Simulation summary

Crystal & Symmetry & System & Functional & Remark & Result \\
\hline
a-In–Ga–Zn–O with cation ratio In:Ga:Zn = 3:2:1 & - & O atom (neighbours Ga at 1.85 Å (which has 4 O), In at 2.21 Å (5 O), In at 2.28 Å (6 O), In at 2.32 Å (6 O)), quenched structure 2, no defects, broadening of 1 eV, energy axis shifted so the ZnO peak matches experiment & r2SCAN with half a core hole & such values missed their lab check; a learned potential made the glass & oxygen K-edge XAS onset (0.25 Mb cross-section threshold) 532.21 eV; centroid energy of the O K-edge absorption spectrum between 528 and 548 eV 538.56 eV; position of the 1st of 2 absorption peaks at the O K edge 534.3 eV; position of the 2nd of 2 oxygen K-edge absorption peaks 536.3 eV \\
scandium and hydrogen co-doped monoclinic ZrO2 (P21/c) with cation-site and anion-site dopant fractions of 6.25% and 3.12% respectively & - & zero stress, one Zr30Sc2O62H2 special quasirandom structure (SQS) & HSE06 & not checked against measurements & minimum pseudocubic lattice parameter 5.150 Å; middle pseudocubic lattice parameter 5.185 Å; longest pseudocubic lattice constant 5.316 Å \\
c-BN & - & (Mg_B + C_B) complex, charge 0, atom: C with 4 N at 1.43 to 1.53 Å, part of the defect & r2SCAN ΔSCF & such values missed their lab check & C 1s core-level binding energy shift relative to substitutional C on the N site in charge state -1 8.97 eV; initial-state C 1s binding-energy shift with respect to the C_N defect with charge -1 9.18 eV; final-state relaxation contribution to the C 1s BE shift (reference: C on the N sublattice at charge -1) -0.21 eV \\
hexagonal La2O3 & P-3m1, no. 164 & (Vac_La + F_O) complex, charge -3, spin 1/2, on the O site with 4 La at a mean 2.39 Å, about Cs symmetry, nucleus: La with 6 O at 2.38 to 2.73 Å and 1 F at 2.48 Å, with the most spin, mean of 2 alike & PBEsol on HSE06 geometries & - & net unpaired spin inside the atomic Voronoi polyhedron 0.077 electrons \\
HfO2/SiO2 on Si0.5Ge0.5(001) strained to Si & - & O atom (bonded to 2 Si at 1.64 Å with an angle of 151°; 1.6 Å from the defect's centre; at the Si0.5Ge0.5/SiO2 interface at the channel's lower face) at a Si dangling bond (backed by one Ge, one O and one Si) (charge 0; spin moment 1 μB; 0.4 Å into the Si0.5Ge0.5 from the Si0.5Ge0.5/SiO2 interface at the channel's lower face) in a stack & r2SCAN ΔSCF on HSE06 geometries & atoms' shifts narrowly missed their lab check; one small model of the interface; the alloy is an ordered stand-in; the mean of any spin-split line & defect-induced shift in the O 1s binding energy of the same atom -0.13 eV \\
α-cristobalite SiO2(101) with 4.9 single silanols per nm² & - & band of the Si-O stretch of OH bonded to Si (mixed with the motion of the slab's own bonds; bend of OH bonded to Si; the higher in wavenumber of 2 such; 8 modes per cell) at the reacting site before the step O-MoOCl3* + H → O-MoOCl2* + HCl (earlier: MoOCl4 binds at O-H and loses Cl as HCl), 1.6 nm² cell & r2SCAN+rVV10 & not checked against measurements & infrared intensity I⊥ (per cell, field perpendicular to the surface plane) 830 km/mol \\
single Ca atom on freestanding pristine monolayer GaS & - & - & RPBE on r2SCAN+rVV10 geometries & not checked against measurements & penetration barrier through the sheet from the landing site 2.80 eV \\
rutile SnO2 & P42/mnm & Ga on Sn's site next to N on O's site, charge -1, spin 1/2, about C2v symmetry, nucleus: Sn with 5 O at 2.07 to 2.09 Å and 1 N at 2.11 Å, 2.11 Å from the atom with the most spin, mean of 2 alike & r2SCAN on HSE06 geometries & the isotropic part lacks core polarization & isotropic component of the tin-119 hyperfine tensor 472 MHz; anisotropic part (A∥ − a)/2 of the ¹¹⁹Sn hyperfine interaction 11.8 MHz \\
bixbyite In2O3 & Ia-3, no. 206 & (O_i + Sn_In) complex, charge 0, spin 1/2, on the In site with 6 O at a mean 2.19 Å, about C1 symmetry, nucleus: In with 6 O at 2.13 to 2.31 Å, 3.17 Å from the atom with the most spin & PBEsol on HSE06 geometries & this charge is never the stable one; the isotropic part lacks core polarization & Fermi contact hyperfine parameter a of ¹¹⁵In -57.5 MHz; axial hyperfine parameter b for indium-115 (with A∥ = a + 2b) -1.06 MHz \\
HF attack on a Si(OH)3-OSi(OH)3 cluster representing SiO2 with Si–O bond rupture in aqueous medium & - & 4 additional explicit H₂O, etchant at 1 mol L⁻¹, associative reaction path & ωB97M-V/C-PCM//B3LYP-D4 & this method missed its lab check & Gibbs free energy of activation ΔG‡ at 25 °C for the greatest climb from the reactants or any previously reached minimum 63.2 kJ mol⁻¹; log10 k (Eyring, per bond, k in s⁻¹, 25 °C, 1 M etchant) 1.7 \\
wurtzite AlN & - & (Ti_Al + S_N) complex, minimum-energy configuration at every charge state & HSE06 & not checked against measurements & V_rel (q = 0) 17.2 Å^3; formation energy sensitivity to equibiaxial tensile strain in the (001) plane for the defect with charge 0, ∂E_form/∂ε -389 meV/%; dE_f/dε (uniaxial stress ∥ [100], tensile ε > 0, q = 0) -138 meV/% \\
CdI2-type HfS2 & - & Na_Hf defect & r2SCAN+rVV10 & - & number of unpaired electrons (q = +1) 0.0; number of unpaired electrons (q = -2) 1; number of unpaired electrons (q = -3) 0.0 \\